First-principles data

According to PET-MAD-S 1.6 (machine-learned potential), trigonal Al2B4As3Sb3 (space group P3m1, #156) has a V/N of 18.9 Å³ per atom.